Simulation summary

| Formula | Case | Method | Remark | Result |
|---|---|---|---|---|
| α-cristobalite SiO2(101) with 4.9 single silanols per nm² | etch step (*O)2(*S)SiF + H2O(g) → (*O)(*S)SiF(OH) + *OH (H2O breaking the Si-O back bond; S in place of one of the site's O neighbours), 1.63 nm² cell | transition-state theory on ωB97M-V//r2SCAN+rVV10 with a CCSD(T) cluster correction | r2SCAN+rVV10 missed its lab check on barriers | lg(r/s⁻¹) per free surface site at 25 °C, starting from the gas at a pressure of 1 Torr -21.8; lg(r/s⁻¹) per free surface site at 250 °C, starting from the gas at a pressure of 1 Torr -11.7; lg(r/s⁻¹) per free surface site at 600 °C, starting from the gas at a pressure of 1 Torr -6.2; log10 of the first-order rate constant in s⁻¹ for reaction of the adsorbed reactant at 25 °C -20.7; log10 of the first-order rate constant in s⁻¹ for reaction of the adsorbed reactant at 250 °C -6.8; log10 of the first-order rate constant in s⁻¹ for reaction of the adsorbed reactant at 600 °C 0.6 |
| slab of Si(111) whose top-layer atoms are each capped with one H | etch step (*Si)SiHF2 + HCl(g) → *SiH + SiHClF2(g) (HCl breaking the last Si-Si back bond), periodic slab with a lateral area of 1.15 nm² | transition-state theory on HSE06-D3(BJ)//r2SCAN+rVV10 with a ωB97M-V cluster correction | r2SCAN+rVV10 missed its lab check on barriers | log10 of the rate of passage through the TS in s⁻¹ per free site from the gas-phase reactant at 1 Torr and 25 °C -21.9; log10 of the rate of passage through the TS in s⁻¹ per free site from the gas-phase reactant at 1 Torr and 250 °C -11.6; log10 of the rate of passage through the TS in s⁻¹ per free site from the gas-phase reactant at 1 Torr and 600 °C -6.0; base-10 logarithm of the first-order rate constant in s⁻¹ for reaction of the adsorbed reactant at 25 °C -15.7; base-10 logarithm of the first-order rate constant in s⁻¹ for reaction of the adsorbed reactant at 250 °C -4.2 |